Calculated properties

| compound | symmetry | case | theory | remark | result |
|---|---|---|---|---|---|
| Hf2C | P-3m1, no. 164 | - | GGA-PBEsol | - | resistivity times mean free path, ρλ (in the basal plane) 11.62 10⁻¹⁶ Ω m²; resistivity times mean free path, ρλ (along c) 25.54 10⁻¹⁶ Ω m² |
| AuSi | Pnma, no. 62 | lattice parameters set to AuAl values | r²SCAN | - | lowest optical phonon at the zone centre (negative if imaginary) 19.66 cm⁻¹ |
| Al6P2AsSb3 | P3m1, no. 156 | - | r²SCAN+rVV10 | - | formation energy -0.4 eV per atom |
| Sc5N4 | R-3m | - | SevenNet-l3i5 (machine-learned potential) | doubtful: it includes the strain energy of another functional's geometry | formation energy -1.8 eV per atom |
| Cd2Sn2P3Sb | C2, no. 5 | +3% (010) biaxial strain | r²SCAN | - | volume 28 Å³ per atom |
| Ga2NAs | P-4m2, no. 115 | lattice parameters set to Ga2NP values | GGA-PBEsol | - | lowest optical phonon at the zone centre (negative if imaginary) 47.36 cm⁻¹ |
| CV2 | P-3m1 | +2% uniaxial strain along [0001] | PET-OMat-S (machine-learned potential) | without LO-TO splitting | highest zone-center phonon 660 cm⁻¹ |
| ZrSn2Se6 | C2/m, no. 12 | - | r²SCAN+D3(BJ) | without LO-TO splitting | highest zone-center phonon 253 cm⁻¹ |
| Co2AgSn4 | R-3m, no. 166 | - | GGA-PBEsol | - | density of states within about 0.2 eV of the Fermi level 0.533 states/eV per atom; shear modulus (Hill average) 44.99 GPa; Young's modulus (Hill average) 117.9 GPa; elastic constant C11 155.6 GPa; elastic constant C12 80.74 GPa; elastic constant C13 71.06 GPa |
| Lu2Ga2P2SbAs | P2 | - | N12 | - | formation energy -0.4 eV per atom |
| CsBe2Cl5 | C2, no. 5 | - | r²SCAN | - | bulk modulus 14 GPa |
| RuRh2Al3 | P4/mmm, no. 123 | - | DFT-LDA | - | density of states within about 0.2 eV of the Fermi level 0.270 states/eV per atom |
| InAl3P3Bi | P3m1, no. 156 | external pressure of 1.5 GPa | N12 | - | volume 23 Å³ per atom |
| CuIr3 | Cmmm, no. 65 | under uniaxial strain of +1.2% in the [100] direction | GGA-PBEsol | - | lattice constant a 5.377 Å; lattice constant b 7.606 Å; lattice constant c 2.668 Å; density 19.49 g/cm³; mean distance to the nearest neighbour 2.668 Å; shortest distance from Cu to its first shell of neighbours 2.668 Å |
| SrHgSi | P6_3/mmc, no. 194 | - | HSE | - | elastic constant C44 30.14 GPa; Poisson's ratio (Hill average) 0.211; longitudinal speed of sound in a polycrystal 3.825 km/s; transverse speed of sound in a polycrystal 2.316 km/s; elastic Debye temperature 256.2 K |
| ordered PbGe0.5Si0.5 | P3m1, no. 156 | lattice parameters set to Sn2GeSi values | OFR2 | - | density of states within about 0.2 eV of the Fermi level 0.285 states/eV per atom |